DFT results

## ordered Ga₁.₅Al₀.₅O₃ (R-3, no. 148)
r2SCAN results
shear modulus: 115 GPa
Young's modulus: 296 GPa

## MgCd₂Se₃ (Imm2, no. 44)
r2SCAN results
shear modulus: 16 GPa
Young's modulus: 43 GPa

## MnPt₃ (I4/mmm, no. 139)
r2SCAN results
shear modulus: 75 GPa
Young's modulus: 202 GPa

## PdTe5 (P2/m)
r2SCAN+rVV10 results
shear modulus: 21 GPa
Young's modulus: 53 GPa

## Fe₅Co₄ (I4/mmm, no. 139)
r2SCAN results
shear modulus: 112 GPa
Young's modulus: 282 GPa

## Sc₂C (P-3m1, no. 164)
r2SCAN+D4 results
shear modulus: 35 GPa
Young's modulus: 92 GPa

## 3R-CaGe2 (R-3m)
r2SCAN results
shear modulus: 46 GPa
Young's modulus: 108 GPa

## Ca₆MgAg₂ (Immm, no. 71)
r2SCAN results
shear modulus: 11 GPa
Young's modulus: 29 GPa

## La₃InO₆ (Cmc2₁, no. 36)
r2SCAN results
shear modulus: 45 GPa
Young's modulus: 121 GPa

## Cu₄MnTe₄ (I-42m, no. 121)
r2SCAN results
shear modulus: 21 GPa
Young's modulus: 56 GPa

## NaV₂O₄ (C2/c, no. 15)
r2SCAN+U results
shear modulus: 40 GPa
Young's modulus: 102 GPa

## LiMg3Hg (Cmcm)
r2SCAN results
shear modulus: 31 GPa
Young's modulus: 76 GPa

## Li₃YBi₂ (P-3m1, no. 164)
r2SCAN+rVV10 results
shear modulus: 33 GPa
Young's modulus: 78 GPa

## SbPS₄ (P-1, no. 2)
r2SCAN+rVV10 results
shear modulus: 6 GPa
Young's modulus: 15 GPa

## Pb₂PoTe (R-3m, no. 166)
r2SCAN+rVV10 results
shear modulus: 26 GPa
Young's modulus: 65 GPa

## SrSmGa₃O₇ (Cmm2, no. 35)
r2SCAN results
shear modulus: 47 GPa
Young's modulus: 124 GPa